Formula & Symmetry & Case & Method & Remark & Result \\
\hline
ordered Ge1.5Si1.5C4 & No. 160 & - & TASK & - & calculated widest gap in the density of states around EF 0.573 eV; calculated HOMO-LUMO energy gap ΔEHL 0.573 eV \\
Zn2WO4 & No. 15 & S_{O} center (3-fold site), site fraction 1/16 & r²SCAN & - & substitution energy 3.41 eV \\
CdAt2 & No. 166 & two-dimensional crystal, 3L & HSE06+D3 & - & nearest-neighbor distance averaged over all atoms 3.087 Å; thickness between the outermost atoms 18.14 Å; average interlayer spacing 7.286 Å \\
Co5Pt4Ni4 & I4/m & - & PET-OMat-S (machine-learned potential) & without LO-TO splitting & highest phonon wavenumber at q = 0 (without LO–TO splitting) 242 cm⁻¹ \\